formula & symmetry & case & functional & remark & result \\
\hline
Cu6ZnO8 & Fm-3m & -1.5% uniaxial strain along [111] & SevenNet-l3i5 (machine-learned potential) & - & volume per atom 12.6 Å³/atom \\
scandium nickel borocarbide (ScNi$_2$B$_2$C) & I4/mmm & - & optB86b-vdW & - & N(E) within ~0.4 eV of E$_F$ 0.453 states/eV per atom \\
Sc$_8$Pt$_4$Cu$_2$ZnCd & P2/m & -1.6% biaxial strain in the (001) plane & HISS & - & calculated electronic band gap 0.00 eV \\
NaGaCl$_3$Br & Cm & -3.6% uniaxial strain along [010], other dimensions held & HSE06 hybrid DFT & - & calculated minimum direct band gap 5.332 eV \\
titanium(III) oxide chloride (TiOCl) & Pmmn & -1.5% uniaxial strain along [010] & r²SCAN+D3(BJ) & - & maximum distance from Ti to its first-shell neighbors 2.085 Å \\
Mn$_5$Fe$_4$Ni & P4/mmm & - & PET-OMat-S (machine-learned potential) & - & volume per atom 11.3 Å³/atom \\
Ga$_{2}$Li$_{2}$MgSr & P$\bar{3}$m1, trigonal & - & PET-OMat-S (machine-learned potential) & without LO-TO splitting & highest optical phonon frequency at Γ 360 cm⁻¹ \\
Mn$_5$SeTe$_4$ & I-4m2 & spins alternating (100) planes & r2SCAN meta-GGA & - & calculated electronic band gap 2.00 eV \\